First-principles data

crystal; space group; case; functional; result
HfSeS; P21/m; at 300 K; r2SCAN+rVV10; "cubic-to-harmonic force ratio in percent at classical thermal displacements 17; four-phonon share of heat-carrying phonon scattering in per cent 7; wave-like tunneling share of κ_L in percent 1"
erbium orthotantalate (ErTaO4); C2/c; -; DFT (r2SCAN); "√⟨u²⟩ per Cartesian component for Er at 298 K 0.061 angstrom; √⟨u²⟩ per Cartesian component for Ta at 298 K 0.056 angstrom; √⟨u²⟩ per Cartesian component for O at 298 K 0.076 angstrom"
manganese tetraboride (MnB4); Pnnm; at 600 K; DFT (r2SCAN); "ω at 50% κ_ph accumulation 178 1/cm; ω at 90% κ_ph accumulation 408 1/cm"
rubidium iron tetrafluoride (RbFeF4); P4/mbm; -; r2SCAN+U; "minimum iron–fluorine bond distance d_min 1.89 angstrom; minimum rubidium–fluorine bond distance d_min 2.99 angstrom"